DFT results

We ran DFT-r2SCAN on orthorhombic Pd₇Pt₂Ga₂ (space group Imm2) and found that its plasma frequency ωp is 3.26 eV, its root-mean-square Fermi velocity is 3.16 ×10⁵ m/s, its bulk resistivity × electron mean free path is 16.9 ×10⁻¹⁶ Ω m², its min. plasma freq. is 2.82 eV, its maximum plasma frequency is 3.76 eV and its best-axis ρλ is 13.0 ×10⁻¹⁶ Ω m².
We ran r2SCAN+U on orthorhombic Cu₂CrF₆ (space group Pnnm) and found that its plasma frequency ωp is 0.25 eV, its root-mean-square Fermi velocity is 0.37 ×10⁵ m/s, its bulk resistivity × electron mean free path is 325 ×10⁻¹⁶ Ω m², its min. plasma freq. is 0.14 eV, its maximum plasma frequency is 0.35 eV and its best-axis ρλ is 189 ×10⁻¹⁶ Ω m².
We ran DFT-r2SCAN on Ag7Ge (space group Fm-3m) and found that its plasma frequency ωp is 6.53 eV, its root-mean-square Fermi velocity is 9.96 ×10⁵ m/s and its bulk resistivity × electron mean free path is 12.1 ×10⁻¹⁶ Ω m².
We ran DFT-r2SCAN on hexagonal Ta₂SiC (space group P6₃/mmc) and found that its plasma frequency ωp is 4.58 eV, its root-mean-square Fermi velocity is 6.27 ×10⁵ m/s, its bulk resistivity × electron mean free path is 15.5 ×10⁻¹⁶ Ω m², its min. plasma freq. is 4.12 eV, its maximum plasma frequency is 5.38 eV and its best-axis ρλ is 11.8 ×10⁻¹⁶ Ω m².
We ran DFT-r2SCAN on tetragonal Ta₃Sb (space group P4/mmm) and found that its plasma frequency ωp is 4.26 eV, its root-mean-square Fermi velocity is 5.03 ×10⁵ m/s, its bulk resistivity × electron mean free path is 15.0 ×10⁻¹⁶ Ω m², its min. plasma freq. is 4.19 eV, its maximum plasma frequency is 4.38 eV and its best-axis ρλ is 14.0 ×10⁻¹⁶ Ω m².
We ran DFT-r2SCAN on Fe4Ni7Rh (space group P-1) and found that its plasma frequency ωp is 4.94 eV, its root-mean-square Fermi velocity is 3.92 ×10⁵ m/s, its bulk resistivity × electron mean free path is 12.2 ×10⁻¹⁶ Ω m², its min. plasma freq. is 4.74 eV, its maximum plasma frequency is 5.26 eV and its best-axis ρλ is 11.6 ×10⁻¹⁶ Ω m².
We ran DFT-r2SCAN on rhombohedral Sc₄PtCu₃ (space group R-3m) and found that its plasma frequency ωp is 4.46 eV, its root-mean-square Fermi velocity is 4.68 ×10⁵ m/s, its bulk resistivity × electron mean free path is 12.0 ×10⁻¹⁶ Ω m², its min. plasma freq. is 4.40 eV, its maximum plasma frequency is 4.50 eV and its best-axis ρλ is 11.9 ×10⁻¹⁶ Ω m².
We ran DFT-r2SCAN on Nb2PdS5 (space group C2/m) and found that its plasma frequency ωp is 1.02 eV, its root-mean-square Fermi velocity is 1.61 ×10⁵ m/s, its bulk resistivity × electron mean free path is 103 ×10⁻¹⁶ Ω m², its min. plasma freq. is 0.45 eV, its maximum plasma frequency is 1.26 eV and its best-axis ρλ is 72.4 ×10⁻¹⁶ Ω m².
When Mg3Au6In (space group P21/m) is calculated with DFT-r2SCAN, the plasma frequency ωp is 5.91 eV, the root-mean-square Fermi velocity is 9.63 ×10⁵ m/s, the bulk resistivity × electron mean free path is 14.4 ×10⁻¹⁶ Ω m², the min. plasma freq. is 5.25 eV, the maximum plasma frequency is 6.72 eV and the best-axis ρλ is 11.3 ×10⁻¹⁶ Ω m².
We ran r2SCAN+U on tetragonal Ba₂CuRuO₆ (space group I4/mmm) and found that its plasma frequency ωp is 1.55 eV, its root-mean-square Fermi velocity is 1.55 ×10⁵ m/s, its bulk resistivity × electron mean free path is 33.4 ×10⁻¹⁶ Ω m², its min. plasma freq. is 0.16 eV, its maximum plasma frequency is 1.90 eV and its best-axis ρλ is 22.4 ×10⁻¹⁶ Ω m².
When tetragonal CaRh₂SiP (space group I4mm) is calculated with DFT-r2SCAN, the plasma frequency ωp is 3.69 eV, the root-mean-square Fermi velocity is 3.94 ×10⁵ m/s, the bulk resistivity × electron mean free path is 15.7 ×10⁻¹⁶ Ω m², the min. plasma freq. is 3.60 eV, the maximum plasma frequency is 3.87 eV and the best-axis ρλ is 15.5 ×10⁻¹⁶ Ω m².
We ran DFT-r2SCAN on ZrPd3In2 (space group P-3m1) and found that its plasma frequency ωp is 3.86 eV, its root-mean-square Fermi velocity is 4.45 ×10⁵ m/s, its bulk resistivity × electron mean free path is 16.1 ×10⁻¹⁶ Ω m², its min. plasma freq. is 3.56 eV, its maximum plasma frequency is 4.01 eV and its best-axis ρλ is 15.0 ×10⁻¹⁶ Ω m².
When orthorhombic Y₂Ir₂ZnAl (space group Ibam) is calculated with DFT-r2SCAN, the plasma frequency ωp is 3.83 eV, the root-mean-square Fermi velocity is 4.44 ×10⁵ m/s, the bulk resistivity × electron mean free path is 16.1 ×10⁻¹⁶ Ω m², the min. plasma freq. is 2.70 eV, the maximum plasma frequency is 4.42 eV and the best-axis ρλ is 12.4 ×10⁻¹⁶ Ω m².
When cubic Ni₂P (space group Fm-3m) is calculated with DFT-r2SCAN, the plasma frequency ωp is 6.78 eV, the root-mean-square Fermi velocity is 5.23 ×10⁵ m/s and the bulk resistivity × electron mean free path is 5.84 ×10⁻¹⁶ Ω m².
When Ce7Ni3 (space group P63mc) is calculated with DFT-r2SCAN, the plasma frequency ωp is 1.07 eV, the root-mean-square Fermi velocity is 0.75 ×10⁵ m/s, the bulk resistivity × electron mean free path is 35.6 ×10⁻¹⁶ Ω m², the min. plasma freq. is 1.00 eV, the maximum plasma frequency is 1.18 eV and the best-axis ρλ is 31.0 ×10⁻¹⁶ Ω m².
We ran DFT-r2SCAN on rhombohedral Na₄NpTa₃N₈ (space group R-3m) and found that its plasma frequency ωp is 1.66 eV, its root-mean-square Fermi velocity is 2.68 ×10⁵ m/s, its bulk resistivity × electron mean free path is 53.1 ×10⁻¹⁶ Ω m², its min. plasma freq. is 0.26 eV, its maximum plasma frequency is 2.02 eV and its best-axis ρλ is 35.9 ×10⁻¹⁶ Ω m².
When rhombohedral RbZn₃(CO₃)₄ (space group R32) is calculated with DFT-r2SCAN, the plasma frequency ωp is 1.17 eV, the root-mean-square Fermi velocity is 1.40 ×10⁵ m/s, the bulk resistivity × electron mean free path is 51.7 ×10⁻¹⁶ Ω m², the min. plasma freq. is 0.77 eV, the maximum plasma frequency is 1.33 eV and the best-axis ρλ is 41.7 ×10⁻¹⁶ Ω m².
We ran DFT-r2SCAN on orthorhombic Mg₈Ir₂Pd (space group Immm) and found that its plasma frequency ωp is 4.97 eV, its root-mean-square Fermi velocity is 6.62 ×10⁵ m/s, its bulk resistivity × electron mean free path is 13.9 ×10⁻¹⁶ Ω m², its min. plasma freq. is 4.14 eV, its maximum plasma frequency is 5.49 eV and its best-axis ρλ is 11.7 ×10⁻¹⁶ Ω m².
When orthorhombic LiNpTiS₄ (space group Imma) is calculated with DFT-r2SCAN, the plasma frequency ωp is 1.14 eV, the root-mean-square Fermi velocity is 2.08 ×10⁵ m/s, the bulk resistivity × electron mean free path is 82.0 ×10⁻¹⁶ Ω m², the min. plasma freq. is 0.57 eV, the maximum plasma frequency is 1.42 eV and the best-axis ρλ is 60.4 ×10⁻¹⁶ Ω m².
We ran DFT-r2SCAN on Ni4Ge3As9 (space group Cm) and found that its plasma frequency ωp is 2.22 eV, its root-mean-square Fermi velocity is 3.63 ×10⁵ m/s, its bulk resistivity × electron mean free path is 38.0 ×10⁻¹⁶ Ω m², its min. plasma freq. is 1.52 eV, its maximum plasma frequency is 2.73 eV and its best-axis ρλ is 26.0 ×10⁻¹⁶ Ω m².
We ran DFT-r2SCAN on orthorhombic V₂WAl (space group Ama2) and found that its plasma frequency ωp is 2.80 eV, its root-mean-square Fermi velocity is 2.17 ×10⁵ m/s, its bulk resistivity × electron mean free path is 14.7 ×10⁻¹⁶ Ω m², its min. plasma freq. is 2.55 eV, its maximum plasma frequency is 3.20 eV and its best-axis ρλ is 11.8 ×10⁻¹⁶ Ω m².
We ran DFT-r2SCAN on trigonal TaWC (space group P3m1) and found that its plasma frequency ωp is 5.84 eV, its root-mean-square Fermi velocity is 7.28 ×10⁵ m/s, its bulk resistivity × electron mean free path is 11.0 ×10⁻¹⁶ Ω m², its min. plasma freq. is 5.62 eV, its maximum plasma frequency is 6.27 eV and its best-axis ρλ is 9.91 ×10⁻¹⁶ Ω m².
We ran DFT-r2SCAN on orthorhombic CoBe₂ (space group Cmcm) and found that its plasma frequency ωp is 4.89 eV, its root-mean-square Fermi velocity is 5.01 ×10⁵ m/s, its bulk resistivity × electron mean free path is 10.7 ×10⁻¹⁶ Ω m², its min. plasma freq. is 3.79 eV, its maximum plasma frequency is 6.40 eV and its best-axis ρλ is 6.71 ×10⁻¹⁶ Ω m².
We ran DFT-r2SCAN on orthorhombic Nb₈Ge (space group Fmmm) and found that its plasma frequency ωp is 3.49 eV, its root-mean-square Fermi velocity is 3.23 ×10⁵ m/s, its bulk resistivity × electron mean free path is 14.0 ×10⁻¹⁶ Ω m², its min. plasma freq. is 2.82 eV, its maximum plasma frequency is 3.88 eV and its best-axis ρλ is 11.6 ×10⁻¹⁶ Ω m².
When Mg5Pd2ZnIn2 (space group P4/mbm) is calculated with DFT-r2SCAN, the plasma frequency ωp is 5.60 eV, the root-mean-square Fermi velocity is 8.92 ×10⁵ m/s, the bulk resistivity × electron mean free path is 15.3 ×10⁻¹⁶ Ω m², the min. plasma freq. is 4.12 eV, the maximum plasma frequency is 7.74 eV and the best-axis ρλ is 8.92 ×10⁻¹⁶ Ω m².
We ran DFT-r2SCAN on antiperovskite Mn3IrN (space group Pm-3m) and found that its plasma frequency ωp is 3.25 eV, its root-mean-square Fermi velocity is 3.93 ×10⁵ m/s and its bulk resistivity × electron mean free path is 20.8 ×10⁻¹⁶ Ω m².
We ran DFT-r2SCAN on tetragonal LaRhGa₄Ge₂ (space group P4/mmm) and found that its plasma frequency ωp is 3.71 eV, its root-mean-square Fermi velocity is 5.71 ×10⁵ m/s, its bulk resistivity × electron mean free path is 22.2 ×10⁻¹⁶ Ω m², its min. plasma freq. is 3.54 eV, its maximum plasma frequency is 3.78 eV and its best-axis ρλ is 22.2 ×10⁻¹⁶ Ω m².
We ran DFT-r2SCAN on monoclinic Ca₈Pt₂Ga (space group C2/m) and found that its plasma frequency ωp is 2.41 eV, its root-mean-square Fermi velocity is 3.36 ×10⁵ m/s, its bulk resistivity × electron mean free path is 30.5 ×10⁻¹⁶ Ω m², its min. plasma freq. is 2.25 eV, its maximum plasma frequency is 2.64 eV and its best-axis ρλ is 26.3 ×10⁻¹⁶ Ω m².
We ran DFT-r2SCAN on Y3Pt12Sn (space group P4/mmm) and found that its plasma frequency ωp is 3.42 eV, its root-mean-square Fermi velocity is 3.52 ×10⁵ m/s, its bulk resistivity × electron mean free path is 16.7 ×10⁻¹⁶ Ω m², its min. plasma freq. is 2.72 eV, its maximum plasma frequency is 3.72 eV and its best-axis ρλ is 14.6 ×10⁻¹⁶ Ω m².
When trigonal Zr₂Mn (space group P-3m1) is calculated with DFT-r2SCAN, the plasma frequency ωp is 2.19 eV, the root-mean-square Fermi velocity is 2.33 ×10⁵ m/s, the bulk resistivity × electron mean free path is 26.9 ×10⁻¹⁶ Ω m², the min. plasma freq. is 1.84 eV, the maximum plasma frequency is 2.34 eV and the best-axis ρλ is 22.4 ×10⁻¹⁶ Ω m².
We ran r2SCAN+rVV10 on monoclinic La₆Bi₃As₂Te (space group C2/m) and found that its plasma frequency ωp is 2.51 eV, its root-mean-square Fermi velocity is 5.80 ×10⁵ m/s, its bulk resistivity × electron mean free path is 46.4 ×10⁻¹⁶ Ω m², its min. plasma freq. is 2.17 eV, its maximum plasma frequency is 2.76 eV and its best-axis ρλ is 39.8 ×10⁻¹⁶ Ω m².
We ran DFT-r2SCAN on SrCaAgSi3 (space group Fmmm) and found that its plasma frequency ωp is 1.68 eV, its root-mean-square Fermi velocity is 4.33 ×10⁵ m/s, its bulk resistivity × electron mean free path is 77.1 ×10⁻¹⁶ Ω m², its min. plasma freq. is 1.36 eV, its maximum plasma frequency is 2.18 eV and its best-axis ρλ is 48.4 ×10⁻¹⁶ Ω m².